Calculated properties

compound, space group, theory, result
tetragonal PdNiSb, #129, r2SCAN, nearest neighbours (Ni–Sb) 2.57 Å; nearest neighbours (Pd–Sb) 2.69 Å
cubic Pb3U, #221, r2SCAN, nearest neighbours (U–Pb) 3.44 Å
tetragonal Y5NS4, #139, r2SCAN, nearest neighbours (Y–N) 2.32 Å; nearest neighbours (Y–S) 2.70 Å
monoclinic RuSr2Rb3O6, #12, r2SCAN, nearest neighbours (Ru–O) 2.01 Å; nearest neighbours (Sr–O) 2.51 Å; nearest neighbours (Rb–O) 2.77 Å
tetragonal Mn3AsN, #140, r2SCAN, nearest neighbours (Mn–N) 2.08 Å; nearest neighbours (Mn–As) 2.59 Å
monoclinic ZnNaCsI4, #11, r2SCAN+rVV10, nearest neighbours (Zn–I) 2.58 Å; nearest neighbours (Na–I) 3.08 Å; nearest neighbours (Cs–I) 3.70 Å
MgRhPtIn, F-43m, r2SCAN, nearest neighbours (Mg–Pt) 2.75 Å; nearest neighbours (Rh–In) 2.75 Å
triclinic Hg2AgKCl8, #2, r2SCAN+rVV10, nearest neighbours (Ag–Cl) 2.32 Å; nearest neighbours (Hg–Cl) 2.32 Å; nearest neighbours (K–Cl) 3.00 Å